Computed values

Task: estimate the HSE06 hybrid DFT result for a Si vacancy with added 2 H near the interface of nitrided SiO2 on 4H-SiC(11-20) (2.2 Å into the 4H-SiC from interface 1) (remark: one site in one model; the defect moves or rebonds away from this site).
Answer: total spin moment in charge state +2 0.00 μ_B